First-principles data

Crystal  System  Theory  Remark  Change in mean [BE(O 1s) − BE(Ga 2p)] vs. crystalline β-Ga2O3 [eV]  avg. O 1s − Zn 2p BE separation shift (sample minus ZnO crystal) [eV]
amorphous Ga-Zn-O with Ga:Zn = 5:1  melt-quench model no. 4, without defects  r2SCAN ΔSCF  such values missed their lab check; a learned potential made the glass  -0.10  -0.20